As measured, Bi2Se3 (R-3m) has a formation enthalpy of -33.9 kcal/mol (298 K, vapour pressure). At the r²SCAN level, paraguanajuatite (Bi2Se3) shows an enthalpy of formation of -0.43 eV per atom.

According to r2SCAN (on a learned potential's structures, which DFT didn't relax again where its forces were small, with any size correction from that potential's own relaxations), Ca4MnO6 [R-3c] (remark: here with no correction for the supercell's size) has an Em(V_O) along the lowest-barrier path of 0.86 eV.

At the HSE06 level, K2ZnCl4 [Pnma] shows a calculated electronic band gap of 5.96 eV.

At the r²SCAN level, Y2Ni15Cu2(11-23) [R-3m] shows a surface energy of 2.10 J m⁻².

According to the study of a defect (r2SCAN, against HSE06's band edges), an O self-interstitial in Ga2Al4O9 [P-3c1] has a defect formation energy at mid-gap under the most favorable growth conditions of 4.76 eV and a midgap interstitial formation energy E_form relative to the elemental phase of 3.66 eV.

According to r²SCAN, interstitial H in V3C2 [Cmcm] has a H-induced change in net cell magnetic moment (one atom added) of 0.00 μB and an Eb of one added H atom of -0.121 eV.

Experiment gives PbYCuS3 (orthorhombic) a density of 5.818 g/cm³ (calculated from X-ray cell). At the r2SCAN+rVV10 level, PbYCuS3 [Pnma] shows a density of 5.90 g/cm³, an energy above the lowest-energy combination of other phases of -12 meV atom⁻¹ and an atomisation energy per atom of 4.79 eV per atom.

According to r²SCAN, Sm5TlGa2(102) [I4/mcm] has a surface energy of 1.03 J m⁻².

At the r²SCAN level, ReMnIr6 [P-6m2] shows a G of 180 GPa and a Young's modulus of elasticity of 458 GPa.

According to r2SCAN, against HSE06's band edges, an interstitial Na atom in La3GaO6 [Cmc21] has a donor ionization energy of 1.36 eV, an acceptor energy level EA measured from the top of the valence band of 4.12 eV and a depth ΔE of the deepest defect level from the closer of Ec and Ev of 1.36 eV.

At the r²SCAN level, ErNiSi [Pnma] shows an average vacancy-set energy of 1.98 eV.

According to r²SCAN, SrPd4Au8 [I4/mmm] has a G of 32 GPa and a Young's modulus of elasticity of 89 GPa.